Computed values

Calculations on orthorhombic Ag2 S3 Sb1 (No. 44) with r2SCAN+rVV10 yield an electrons per atom (filled shells, Ag 4d) of 9.8, a band centre from the Fermi level (filled shells, Ag 4d) of -3.18 eV, an electrons per atom (filled shells, Sb 5s) of 1.6, a band centre from the Fermi level (filled shells, Sb 5s) of -9.60 eV, an electrons per atom (filled shells, Sb 5p) of 2.5 and an electrons per atom (filled shells, S 3p) of 4.7.

Calculations on orthorhombic Ca2 Ga5 Ir3 (No. 72) with DFT-r2SCAN yield a permittivity at 633 nm (ε1) of 1.8 and a permittivity at 633 nm (ε2) of 17.

With DFT-r2SCAN, we obtain for tetragonal C2 Co1 Pa2 (No. 139) a colour CIELAB (L*) of 76, a colour CIELAB (a*) of -2, a colour CIELAB (b*) of 1 and a colour CIELAB (C*) of 3.

Calculations on orthorhombic Ga2 La1 Pd1 Pt2 (No. 65) with DFT-r2SCAN yield a calculated band gap with spin-orbit coupling of 0.00 eV.